Computed values

formula; symmetry; theory; result
Ca3InAs3; Pnma; r²SCAN+rVV10; "mean Bader charge (Ca) 1.43 e; mean Bader charge (In) 0.59 e; mean Bader charge (As) -1.63 e"
BaO6SrWY; P2; r²SCAN+U; "mean Bader charge (Ba) 1.57 e; mean Bader charge (Sr) 1.64 e; mean Bader charge (Y) 2.20 e; mean Bader charge (W) 2.87 e; mean Bader charge (O) -1.38 e"
Y2B6O10(OH)4·H2O; C2/c; r²SCAN+rVV10; "mean Bader charge (Y) 2.33 e; mean Bader charge (H) 0.65 e; mean Bader charge (B) 2.43 e; mean Bader charge (O) -1.54 e"
BaCrLaO6Ti; F-43m; r²SCAN+U; "mean Bader charge (Ba) 1.56 e; mean Bader charge (La) 2.18 e; mean Bader charge (Cr) 1.88 e; mean Bader charge (Ti) 2.35 e; mean Bader charge (O) -1.33 e"
CuGe4IrLa2; Amm2; DFT-r2SCAN; "mean Bader charge (La) 1.55 e; mean Bader charge (Ir) -1.25 e; mean Bader charge (Cu) -0.34 e; mean Bader charge (Ge) -0.38 e"
HO3PTl; P2_1/c; DFT-r2SCAN; "mean Bader charge (Tl) 0.83 e; mean Bader charge (H) 0.67 e; mean Bader charge (P) 3.02 e; mean Bader charge (O) -1.51 e"
InO8TlW2; C2/c; DFT-r2SCAN; "mean Bader charge (Tl) 0.86 e; mean Bader charge (In) 2.09 e; mean Bader charge (W) 3.10 e; mean Bader charge (O) -1.14 e"
AuBiYb; P6_3mc; r²SCAN+rVV10; "mean Bader charge (Yb) 1.39 e; mean Bader charge (Au) -1.00 e; mean Bader charge (Bi) -0.39 e"
lutetium nickelate; Imma; r²SCAN+U; "mean Bader charge (Lu) 2.22 e; mean Bader charge (Ni) 1.44 e; mean Bader charge (O) -1.22 e"
Ni2Tb2Zn; Immm; DFT-r2SCAN; "mean Bader charge (Tb) 1.32 e; mean Bader charge (Ni) -1.05 e; mean Bader charge (Zn) -0.54 e"
Ag2MgZn3; C2/m; DFT-r2SCAN; "mean Bader charge (Mg) 1.57 e; mean Bader charge (Ag) -0.70 e; mean Bader charge (Zn) -0.06 e"
Bi2CoNi2S2; C2/m; DFT-r2SCAN; "mean Bader charge (Co) 0.26 e; mean Bader charge (Ni) 0.12 e; mean Bader charge (Bi) 0.48 e; mean Bader charge (S) -0.73 e"
La3Mg2Pd4; C2/m; DFT-r2SCAN; "mean Bader charge (La) 1.36 e; mean Bader charge (Mg) 1.36 e; mean Bader charge (Pd) -1.70 e"
CoPZr4; P4/mcc; DFT-r2SCAN; "mean Bader charge (Zr) 0.85 e; mean Bader charge (Co) -1.79 e; mean Bader charge (P) -1.61 e"
PPdRbSe4; I4/mcm; r²SCAN+rVV10; "mean Bader charge (Rb) 0.82 e; mean Bader charge (Pd) 0.20 e; mean Bader charge (P) 0.52 e; mean Bader charge (Se) -0.39 e"
bismuth triiodide; P-31m; r²SCAN+rVV10; "mean Bader charge (Bi) 1.19 e; mean Bader charge (I) -0.40 e"